DFT results

With DFT (PBEsol), we obtain for wurtzite Al0.75Sc0.25N with O on 6.25% of the anion sites and compensating vacancies on 2.08% of the cation sites ((0001) film at +2% biaxial strain, one quasi-random Al35Sc12N45O3 cell) (remark: not checked against measurements) an ε⊥(0) relative to c at fixed strain of 9.70 and a static dielectric tensor component ε33 at fixed strain of 13.50.
Calculations on wurtzite AlN with Zn on 16.7% of the cation sites and Hf on 16.7% of the cation sites ((0001) film at +1% biaxial strain, one quasi-random Al32Zn8Hf8N48 cell) with r2SCAN meta-GGA (remark: not checked against measurements) yield an ε⊥(0) relative to c at fixed strain of 9.68 and a static dielectric tensor component ε33 at fixed strain of 13.50.
Calculations on wurtzite-structure AlN containing 4.17 at.% strontium and 4.17 at.% germanium relative to total cations (fully relaxed, single Al₄₄Sr₂Ge₂N₄₈ SQS) with r2SCAN meta-GGA yield an ε⊥(0) relative to c at fixed strain of 8.24 and a static dielectric tensor component ε33 at fixed strain of 10.30.
Calculations on wurtzite ZnO doped with 8.33% Ca on the cation sites ((0001) film, 0% biaxial strain, one Zn₄₄Ca₄O₄₈ SQS) with r2SCAN+rVV10 (remark: not checked against measurements) yield an ε⊥(0) relative to c at fixed strain of 8.54 and a static dielectric tensor component ε33 at fixed strain of 9.66.
Calculations on wurtzite Al₀.₆₇Sc₀.₃₃N doped with 16.7% La on the cation sites (fully relaxed, single Al₂₄Sc₁₆La₈N₄₈ SQS) with r2SCAN meta-GGA yield an ε⊥(0) relative to c at fixed strain of 13.49 and a static dielectric tensor component ε33 at fixed strain of 16.84.
Calculations on wurtzite Al0.67Sc0.33N with Ca on 2.08% of the cation sites and O on 2.08% of the anion sites (stress-free, one quasi-random Al31Sc16CaN47O cell) with DFT (PBEsol) yield an ε⊥(0) relative to c at fixed strain of 10.04 and a static dielectric tensor component ε33 at fixed strain of 14.39.
Calculations on wurtzite GaN with Zn on 12.5% of the cation sites and W on 4.17% of the cation sites (stress-free, one quasi-random Ga40Zn6W2N48 cell) with DFT-LDA (remark: not checked against measurements) yield an ε⊥(0) relative to c at fixed strain of 11.11 and a static dielectric tensor component ε33 at fixed strain of 13.00.
Calculations on wurtzite Al₀.₈₃Sc₀.₁₇N doped with 50% Ga on the cation sites (fully relaxed, single Ga₂₄Al₁₆Sc₈N₄₈ SQS) with HSE06 hybrid DFT yield an ε⊥(0) relative to c at fixed strain of 9.29 and a static dielectric tensor component ε33 at fixed strain of 11.02.
Calculations on wurtzite Al0.67Sc0.33N with B on 2.08% of the cation sites (stress-free, one quasi-random Al31Sc16BN48 cell) with r2SCAN meta-GGA yield an ε⊥(0) relative to c at fixed strain of 9.59 and a static dielectric tensor component ε33 at fixed strain of 13.73.
Calculations on wurtzite-structure AlN containing 8.33 at.% magnesium and 8.33 at.% silicon relative to total cations ((0001) film, +1% biaxial strain, one Al₄₀Mg₄Si₄N₄₈ SQS) with r2SCAN meta-GGA (remark: not checked against measurements) yield an ε⊥(0) relative to c at fixed strain of 8.16 and a static dielectric tensor component ε33 at fixed strain of 9.52.
With r2SCAN+rVV10, we obtain for Y-doped wurtzite AlN (8.33% of cations replaced), dopants in full columns along [0001] (fully relaxed Al₄₄Y₄N₄₈ supercell) an ε⊥(0) relative to c at fixed strain of 8.55 and a static dielectric tensor component ε33 at fixed strain of 9.88.
Calculations on wurtzite ZnO doped with 25% Be on the cation sites ((0001) film, 0% biaxial strain, one Zn₃₆Be₁₂O₄₈ SQS) with DFT (PBEsol) (remark: not checked against measurements) yield an ε⊥(0) relative to c at fixed strain of 9.25 and a static dielectric tensor component ε33 at fixed strain of 10.41.
With r2SCAN+rVV10, we obtain for wurtzite AlN with Lu on 16.7% of the cation sites ((0001) film at 0% biaxial strain, one quasi-random Al40Lu8N48 cell) (remark: not checked against measurements) an ε⊥(0) relative to c at fixed strain of 8.59 and a static dielectric tensor component ε33 at fixed strain of 10.68.
Calculations on wurtzite GaN with Gd on 16.7% of the cation sites ((0001) film at -3% biaxial strain, one quasi-random Ga40Gd8N48 cell) with r2SCAN+rVV10 (remark: not checked against measurements) yield an ε⊥(0) relative to c at fixed strain of 10.44 and a static dielectric tensor component ε33 at fixed strain of 11.93.
Calculations on wurtzite-structure AlN containing 16.7 at.% magnesium and 8.33 at.% tantalum relative to total cations (fully relaxed, single Al₃₆Mg₈Ta₄N₄₈ SQS) with HSE06 hybrid DFT yield an ε⊥(0) relative to c at fixed strain of 8.43 and a static dielectric tensor component ε33 at fixed strain of 10.32.
Calculations on wurtzite GaN with Sc on 16.7% of the cation sites, with the dopants filling whole columns along c (stress-free, Ga40Sc8N48 cell) with DFT (PBEsol) (remark: not checked against measurements) yield an ε⊥(0) relative to c at fixed strain of 10.73 and a static dielectric tensor component ε33 at fixed strain of 12.27.